## reactant complex of the gas-phase protolysis MoH2Cp2 + CH3CH2OH → MoH(CH3CH2O)Cp2 + H2, singlet
ωB97X-D3(BJ) results
internuclear distance R(H–H) of the bond created by the reaction: 1.91 Å
Mayer bond index for the H-H bond formed by the reaction: 0.04

## transition state of the gas-phase protolysis SiH(N(CH3)2)3 + HI → SiI(N(CH3)2)3 + H2, singlet path
ωB97X-D3(BJ) results
hydrogen–hydrogen separation in the developing bond: 0.87 Å
forming H···H Mayer bond order: 0.53

## the reactant complex of the gas-phase protolysis GeH2(OH)2 + H2O → GeH(OH)3 + H2, singlet
ωB97X-D3(BJ) results
internuclear distance R(H–H) of the bond created by the reaction: 3.12 Å
Mayer bond index for the H-H bond formed by the reaction: 0.00